Simulation summary

According to r2SCANh, TiPoO4 (C2/c) has a calculated E_gap of 3.55 eV.
According to DFT (PBEsol), CsPdTe (Pnma) has a formation energy of -0.65 eV atom⁻¹.
At the DFT (r2SCAN) level, CaMg (Pm-3m) shows a 300 K resistivity of 8-nm-wide square nanowires calculated with the r²SCAN functional of 16.8 micro-ohm cm and a ρph(300 K) × density of 14.5 μΩ cm g/cm³.
At the hybrid DFT (HSE06) level, Mg2AlTaO6 (R3) (temperature: 300) shows a component of the lattice thermal conductivity tensor along c at 300 K (DFT-HSE06, BTE) of 8.70 W/mK.
At the DFT (PBEsol) level, CaZn2Si4As6 (P312) shows a formation energy of -0.10 eV atom⁻¹.
According to DFT (r2SCAN), the (01-18) surface of Zr3Os4Al (R-3m) has an electron work function of 4.46 eV.
According to DFT (r2SCAN), Mg6AgZn3 (P63mc) has a spectral bandwidth of optical hyperbolicity of 0.00 eV, a chroma C* of 1, a lightness index L* of 94, an a* of -1, a colour coordinate b* of 1 and a minimum plasma energy over polarizations of 4.63 eV.
At the r2SCAN+U level, Ba3HgCo2O6 (C2) shows a net spin moment of 0.00 μ_B/atom.
According to DFT (r2SCAN), RuPt2P6 (P-31m) has a ρ of 7.79 g/cc, an energy above the convex hull of competing phases of 319 meV/atom, a cohesive energy Ec of 4.66 eV atom⁻¹ and a total DOS at the Fermi energy of 0.57 per eV per atom.
According to DFT (r2SCAN), the (01-1) surface of HgVO3 (P-1) has a γ_surf of 0.33 J/m².
At the DFT (r2SCAN) level, silicon diphosphide (Pnnm) shows a net spin moment of 0.00 μ_B/atom.
According to r2SCAN+rVV10, the (110) surface of Be2GeSiN4 (I-4) has a γ_surf of 2.76 J/m².
According to DFT (r2SCAN), W8N (Fmm2) has a bulk modulus of 331 GPa.
According to DFT (r2SCAN), tetragonal YOCl (P4/nmm) has a bulk modulus of 78 GPa.
At the r2SCAN+U level, ZrWO4 (C2/m) shows a net spin moment of 0.00 μ_B/atom.
According to phonons alone in r2SCAN, at 300 K, divanadium carbide (P-3m1) has a conduction-electron mean free path at 300 K calculated with r2SCAN plus any correction for spin-orbit interaction of 10.5 nm and an intrinsic (phonon-limited) resistivity ρ at 300 K of 24.18 micro-ohm cm.